Q: What does HSE give for the (S_N–H_i) defect complex in cubic B1 N1 (F-43m) (charge +1, spin 1/2, about Cs symmetry, nucleus: N with 4 B at 1.53 to 1.57 Å, 3.6 Å from the atom with the most spin, mean of 2 alike) (remark: this charge is never the stable one)?
A: The integrated p spin density inside the atomic PAW sphere is 0.006 electrons.

Task: estimate the HSE result for the (Hf_Al–Va_Al) defect complex in corundum (Al2O3) (charge 0, spin 1, about C1 symmetry, nucleus: O with 3 Al at 1.88 to 1.95 Å, with the most spin).
Answer: integrated p spin density inside the atomic PAW sphere 0.649 electrons

Q: What does HSE give for the (C_O–Mg_Zr) defect complex in m-ZrO2 (charge +1, spin 1/2, on the O site with 3 Zr at a mean 2.09 Å, about C1 symmetry, nucleus: O with 4 Zr at 2.14 to 2.33 Å, 2.62 Å from the atom with the most spin) (remark: this charge is never the stable one)?
A: The integrated p spin density inside the atomic PAW sphere is 0.007 electrons.

Task: estimate the HSE result for the (In_Ga–Va_Ga) defect complex in monoclinic Ga2O3 (charge -2, spin 1/2, on the Ga site with 4 O at a mean 1.84 Å and the Ga site with 6 O at a mean 2.00 Å, about Cs symmetry, nucleus: O with 2 Ga at 1.97 to 1.98 Å, with the most spin).
Answer: integrated p spin density inside the atomic PAW sphere 0.732 electrons

Q: What does HSE give for the (Ca_Al–Mg_Al) defect complex in Al1 N1 (charge +1, spin 3/2, about Cs symmetry, nucleus: N with 3 Al at 1.90 to 1.95 Å and 1 Ca at 2.23 Å, 3.76 Å from the atom with the most spin, mean of 2 alike) (remark: a state with opposed spins is lower; the ground state is unsure)?
A: The integrated p spin density inside the atomic PAW sphere is 0.490 electrons.

Task: estimate the HSE result for Ga_Ge in rutile GeO2 (charge 0, spin 1/2, about Cs symmetry, nucleus: O with 3 Ge at 1.89 to 1.90 Å, 2.64 Å from the atom with the most spin, mean of 2 alike).
Answer: integrated p spin density inside the atomic PAW sphere 0.027 electrons

Q: What does HSE give for the (Al_Hf–Cu_i) defect complex in monoclinic HfO2 (charge +1, spin 1/2, about C1 symmetry, nucleus: O with 1 Cu at 1.95 Å and 3 Hf at 2.14 to 2.23 Å, 1.95 Å from the atom with the most spin)?
A: The integrated p spin density inside the atomic PAW sphere is 0.070 electrons.

Q: What does HSE give for Si on Y's site next to Si on Y's site in cubic Y2O3 (Ia-3) (charge +1, spin 1/2, on the Y site with 6 O at a mean 2.28 Å and the Y site with 6 O at a mean 2.28 Å, about C1 symmetry, nucleus: O with 4 Y at 2.20 to 2.33 Å, 3.99 Å from the atom with the most spin) (remark: this charge is never the stable one)?
A: The integrated p spin density inside the atomic PAW sphere is 0.010 electrons.